First-principles data

Within r2SCAN meta-GGA, monoclinic HfTi₃Se₈ (hafnium titanium selenide) (C2/m) is found to have a min. Se–1NN distance of 2.514 Å and a d_max from Se to its first coordination shell of 2.689 Å.
monoclinic Cu₂CdSiS₂Se₂ (C2) was studied in HSE06 hybrid DFT, where its min. Se–1NN distance equals 2.288 Å and its d_max from Se to its first coordination shell equals 2.652 Å.
monoclinic Ta₂Se₃ (tantalum selenide) (P2₁/m) was studied in r2SCAN meta-GGA, where its min. Se–1NN distance equals 2.513 Å and its d_max from Se to its first coordination shell equals 3.072 Å.
monoclinic AsSe (P2₁/c) was studied in r2SCAN+D3(BJ), where its min. Se–1NN distance equals 2.381 Å and its d_max from Se to its first coordination shell equals 2.397 Å.
Within r2SCAN+D3(BJ), monoclinic HfTiSSe₃ (Pm) is found to have a min. Se–1NN distance of 2.560 Å and a d_max from Se to its first coordination shell of 2.652 Å.
Within r2SCAN meta-GGA, Zn4TeSSe2 (Cm) is found to have a min. Se–1NN distance of 2.424 Å and a d_max from Se to its first coordination shell of 2.500 Å.
monoclinic ZnCdSe₄ (zinc cadmium selenide) (P2₁/c) was studied in HSE06 hybrid DFT, where its min. Se–1NN distance equals 2.351 Å and its d_max from Se to its first coordination shell equals 2.835 Å.